First-principles data

## bare Ru(0001) surface, reaction [C5H7O2]* + RuCpEt(CO)2 → [C5H7O2]Ru(C5H5)Et(CO)* + CO (RuCpEt(CO)2 = dicarbonyl(cyclopentadienyl)(ethyl)ruthenium) at a full inhibitor layer of acetylacetone (enol) (bound by Hacac → C5H7O2* + ½ H2; 2.5 per nm²), less one molecule per cell,, at a gas pressure of 10 Pa, in a 1.57 nm² simulation cell
transition-state theory on r²SCAN+rVV10 results
remark: not checked against measurements; from a constrained structure, not a true saddle; with estimated vibrations
log10 of the attempt frequency for reaction from the adsorbed state in s⁻¹ at 250 °C: 11.0
common logarithm of the forward reaction rate coefficient (per second, from the adsorbed state) at 250 °C: 2.6

## bare W(110) surface, reaction [C2H5O]* + Mo(PhEt)2 → [C2H5O]Mo(PhEt)* + PhEt (Mo(PhEt)2 = bis(ethylbenzene)molybdenum) at a full inhibitor layer of ethanol (bound by EtOH → C2H5O* + ½ H2; 6.7 per nm²), less one molecule per cell,, at a gas pressure of 10 Pa, in a 1.48 nm² simulation cell
transition-state theory on r²SCAN+rVV10 results
remark: not checked against measurements; from a constrained structure, not a true saddle; the reference layer relaxed to a lower form; with estimated vibrations
log10 of the attempt frequency for reaction from the adsorbed state in s⁻¹ at 250 °C: 11.6
common logarithm of the forward reaction rate coefficient (per second, from the adsorbed state) at 250 °C: -14.1

## clean TiN (100) facet, reaction ZnEt2 → C4H9Zn* + H* (by C-H scission, with the H going to the surface's N; ZnEt2 = diethylzinc), at a gas pressure of 10 Pa, in a 1.16 nm² simulation cell
transition-state theory on r²SCAN+rVV10 results
remark: this method missed its lab check on sticking probabilities; with estimated vibrations
log10 of the attempt frequency for reaction from the adsorbed state in s⁻¹ at 250 °C: 13.6
common logarithm of the forward reaction rate coefficient (per second, from the adsorbed state) at 250 °C: 0.1

## methylated amorphous SiO2 as a model for SiOCH, with 2.8 Si–CH3 nm⁻² and 1.4 OH nm⁻², reaction [CH3O3S]* + Ru(EtCp)2 → EtCp* + [CH3O3S]Ru(EtCp) (Ru(EtCp)2 = bis(ethylcyclopentadienyl)ruthenium) at a full inhibitor layer of methanesulfonic acid (bound by MeSO3H + OH* → CH3SO3* + H2O; 0.7 per nm²), at a gas pressure of 10 Pa, in a 1.45 nm² simulation cell
transition-state theory on r²SCAN+rVV10 results
remark: not checked against measurements; a higher saddle may lie on the way; from a constrained structure, not a true saddle; one patch of a glass that a learned potential made; the slab may have a lower form; with estimated vibrations
log10 of the attempt frequency for reaction from the adsorbed state in s⁻¹ at 250 °C: 13.2
common logarithm of the forward reaction rate coefficient (per second, from the adsorbed state) at 250 °C: -24.7